Calculated properties

At the r2SCAN on HSE06 geometries level, Al on Zr's site next to F on O's site in monoclinic ZrO2 (P21/c) (charge +1, spin 1/2, on the O site with 3 Zr at a mean 2.09 Å, about C1 symmetry, nucleus: O with 4 Zr at 2.15 to 2.32 Å, 2.55 Å from the atom with the most spin) (remark: a lower, rearranged state exists) shows a nuclear quadrupole coupling constant of ¹⁷O of -0.90 MHz and a Voronoi spin population of the atom of 0.024 electrons.

At the r2SCAN on HSE06 geometries level, the Hf-Ca pair (HfAl–CaAl) in alpha-Al₂O₃ (charge +1, spin 1/2, about C1 symmetry, nucleus: O with 3 Al at 1.86 to 1.94 Å, 1 O at 2.12 Å and 1 Ca at 2.13 Å, 2.12 Å from the atom with the most spin) shows a nuclear quadrupole coupling constant of ¹⁷O of -6.00 MHz and a Voronoi spin population of the atom of 0.411 electrons.

According to r2SCAN on HSE06 geometries, Si on Hf's site next to Zr on Hf's site in HfO2 (Pca21) (charge +1, spin 1/2, about C1 symmetry, nucleus: O with 1 Si at 1.78 Å, 1 Hf at 2.48 Å and 1 Zr at 2.71 Å, with the most spin) (remark: the electron may be partly the host's own) has a nuclear quadrupole coupling constant of ¹⁷O of -9.72 MHz and a Voronoi spin population of the atom of 0.664 electrons.